First-principles data

Task: estimate the HSE06 result for Cs2BaPa2O7 in I4/mmm.
Answer: computed min. direct gap 4.89 eV, computed band gap with SOC 4.47 eV and computed direct band gap with SOC 4.47 eV

Task: estimate the r2SCAN+rVV10 result for RbGdTeS in R3m.
Answer: DOS effective mass md* of the conduction band 1.7 m_0, effective density of states for electrons at T = 300 K 5.5e+19 cm^-3, energy offset of the next same-spin conduction band 0.00 eV, hole mass 0.77 m_0, hole density-of-states effective mass 1.6 m_0 and effective DOS Nv (T = 300 K) 5.2e+19 cm^-3

Task: estimate the r²SCAN result for Cu1 Mo1 Ti2 in No. 123.
Answer: 450 nm reflectance 58 %, 550 nm reflectance 57 %, 633 nm reflectance 56 % and 650 nm reflectance 56 %

Q: What does r²SCAN give for Ba4 Nb3 O12 Zn1 in No. 229?
A: The V/N is 13.8 A^3/atom.

Task: estimate the r2SCAN+rVV10 result for Bi2 Ge1 Y4 in No. 122.
Answer: number of electrons in occupied 4d states per Y atom 2.1, centre of gravity of the occupied Y 4d states with respect to the Fermi energy -2.25 eV, number of electrons in occupied 4s states per Ge atom 1.4, centre of gravity of the occupied Ge 4s states with respect to the Fermi energy -8.49 eV, number of electrons in occupied 4p states per Ge atom 3.2 and centre of gravity of the occupied Ge 4p states with respect to the Fermi energy -2.17 eV

Task: estimate the r²SCAN result for Ba3 Li1 O6 Sb1 in No. 167.
Answer: average electron effective mass 0.48 m_0

Task: estimate the r2SCAN+rVV10 result for Ca3 La1 Te4 in No. 65.
Answer: stiffness matrix element C11 79.6 GPa, stiffness matrix element C12 13.4 GPa, stiffness matrix element C13 44.8 GPa, stiffness matrix element C22 110 GPa, stiffness matrix element C23 13.5 GPa and stiffness matrix element C33 80.3 GPa

Task: estimate the r²SCAN result for Mg4Rh3Ag in R-3m.
Answer: bandwidth of hyperbolic dispersion 0.00 eV and mean imaginary dielectric constant ε₂ due to interband transitions at wavelengths of 800 to 2500 nm 26